Computed values

formula; space group; functional; overall share of the conduction edge's spins on one axis in r2SCAN [%]; valley splitting of the valence edge in r2SCAN [meV]
tetragonal Rb2AuSn; No. 115; r2SCAN with spin-orbit coupling; 50; 0.000
tetragonal CuGa3As2Te2; No. 115; r2SCAN with spin-orbit coupling; 50; 0.000
half-Heusler HfPdSn; F-43m; r2SCAN with spin-orbit coupling; 33; 0.000